Q: What does HSE06 give for the (11-20) face of CaHgO2 (space group P6_3/mmc) (3.6 Å film)?
A: The electron affinity is 2.2 eV.

Task: estimate the optB88-vdW result for the (10-11) face of F6Mn2Sr (space group P-31m) (14.0 Å film).
Answer: net moment 1.1 μB/atom

Q: What does HSE06 give for GaPt4Sr2Zn3 (space group P-4m2)?
A: The density of states within about 0.4 eV of the Fermi level is 0.276 states/eV per atom.

Q: What does r2SCAN+rVV10 give for Ta incorporated on the Al sublattice (13-fold site) in Al2Fe3Si3 (space group P-1) (1 in 8) (remark: doubtful: it includes the strain energy of another functional's geometry)?
A: The substitution energy is 1.4 eV.